Simulation summary

According to SevenNet-0 (machine-learned potential), neutral antimony on the germanium site in a sheet of GeSb2Se2Te2 (28-atom cell, from the pure elements) (remark: doubtful: it includes the strain energy of another functional's geometry) has a defect formation enthalpy ΔHf of -0.08 eV.
At the PBEsol level, tetragonal Cu3Co (P4/mmm, #123) shows a V/N of 11.2 Å3/atom.
According to PBEsol, neutral copper on the platinum site in tetragonal Al2CuPt (P4/mmm, #123) (32-atom cell, from the pure elements) has a defect formation enthalpy ΔHf of 1.66 eV.
According to PBE, a gallium-on-cadmium substitution in trigonal ZnCdMgO3 (P-3m1, #164) (12.5% Ga) has a lattice parameter a of 3.138 Å, a lattice parameter c of 15.57 Å, a mean distance between the dopant and its 6 nearest neighbours of 2.099 Å and a lattice volume change on a per-atom basis of -0.494 %.
At the EAM (force field) level, the (11-20) facet of trigonal NiCoFe (P3m1, #156) (3.8 Å film) shows a surface energy per unit area of 2.06 J/m².
According to PBEsol, triclinic Hg3Cd3Se2Te4 (P1, #1) has a lattice parameter a of 4.505 Å, a b lattice parameter of 7.798 Å and a lattice parameter c of 11.90 Å.
At the SevenNet-l3i5 (machine-learned potential) level, a neutral Al interstitial in Ga2AlP2As (P3m1) (24-atom cell, from the pure elements) shows a defect formation enthalpy ΔHf of 2.35 eV.
According to PBE+D3(BJ), a bismuth-on-tellurium substitution in trigonal MoSTe (P-3m1, #164) (1 in 8) has a substitution energy E_sub of 1.05 eV.
At the r2SCAN level, hexagonal Sn3Mn6MgGe3 (P-6m2, #187) shows a calculated band gap of 0.00 eV.
At the PBEsol level, the (010) facet of monoclinic NiPdCoFe3 (Cm, #8) (3.6 Å film) shows an electron work function of 4.74 eV.
According to HSE06, a 2D sheet of HfSe3 has a calculated band gap of 0.84 eV.
At the PBE level, C substituting for N (next to 3 Nb and 3 Ta) in TaNb2N3 (P-6m2) (16.7% C) shows a density of electronic states g(E) within roughly 0.4 eV on either side of the Fermi level of 0.263 states/eV per atom.
According to PET-MAD-S 1.6+D3(BJ) (machine-learned potential), a 2D sheet of rhombohedral Sb2Te3 (R-3m, #166) (3 layers) has a cleavage energy Ecl of 0.37 J/m².
At the PBEsol level, a sheet of SnSeTe shows a lattice parameter a of 3.905 Å and a thickness d from the bottommost to the topmost atom of 3.393 Å.
According to PBE+D3, tetragonal Be2SeS (P-4m2, #115) (remark: doubtful: it includes the strain energy of another functional's geometry) has a ΔH_mix relative to BeSe (F-43m) and BeS (F-43m) of -55.00 meV/atom.
At the LDA level, the (11-20) surface of In2GaPAs2 (P3m1) (4.2 Å film) shows an electron affinity of 3.78 eV.
According to PET-OMAD-S (machine-learned potential), Zr2Ti2NbN5 (Immm) has a bulk elastic modulus of 258 GPa.
According to rev-vdW-DF2, orthorhombic ZnCdMg2O4 (Cmmm, #65) (under -2% of biaxial strain in the (110) plane) has a calculated occupied-unoccupied gap of 0.138 eV.
According to PW91, the (10-11) facet of rhombohedral GeSb2Te4 (R-3m, #166) (7.3 Å film) (remark: doubtful: it includes the strain energy of another functional's geometry) has a surface energy per unit area of 0.25 J/m².
According to HSE06+D3(BJ), a 2D sheet of CdH2O2 has an ionization energy of 5.56 eV.
According to r2SCAN, the (001) facet of huanzalaite (WMgO4) (9.9 Å film) has an ionization energy of 7.51 eV.
At the HSE06@PBE level, the (11-20) surface of LiYS2 (R-3m) (7.7 Å film) shows an ionization energy of 5.69 eV.
According to PBE+D3(BJ), trigonal Sn2S2SeTe (P3m1, #156) (under -0.75% of biaxial strain in the (0001) plane (on the ordered crystal's own axes)) has a density of electronic states g(E) within roughly 0.4 eV on either side of the Fermi level of 0.272 states/eV per atom.
At the PBEsol level, a neutral oxygen monovacancy (site 1 of 4) in monoclinic Al4Cu3LiO8 (C2, #5) (32-atom cell) shows an average nearest-neighbor outward relaxation at the defect site of -0.196 Å and a maximum change in position of a host atom of 0.811 Å.
According to HSE06+D3(BJ), the (11-20) surface of BaAgAs (P63/mmc) (4.6 Å film) has an electron affinity of 2.38 eV.
At the PBE level, the (001) surface of Pd4Se (P-421c) (5.6 Å film) shows an electron work function of 4.75 eV.
According to LAK, the (10-10) facet of trigonal Sn3SeTe2 (P-3m1, #164) (15.1 Å film) (remark: doubtful: it includes the strain energy of another functional's geometry) has a surface energy per unit area of 0.11 J/m².
At the PET-MAD-S 1.6 (machine-learned potential) level, a tin-on-gallium substitution in rhombohedral GaInSc2O6 (R3, #146) (1 in 4) shows a substitution energy E_sub of 1.19 eV.
At the revPBE+D3 level, a (0001)-oriented film of SnMgO3 (about 10 Å thick, with Cd for the outermost Mg) shows an ionization energy of 5.61 eV.
According to WC, the (100) facet of rutile WO2 (P42/mnm, #136) (12.5 Å film) has a density of electronic states g(E) within roughly 0.2 eV on either side of the Fermi level of 0.283 states/eV per atom.
According to SCAN, Bi substituting for Sn in Mg2SnGeO6 (R3) (1 in 4) has a total magnetic moment per cell of 1 μB and a maximum spin magnetic moment on a single atom of 0.177 μB.
According to PBEsol, a sheet of Ge2SiH (with Cl for the outermost H) has an ionization energy of 5.81 eV.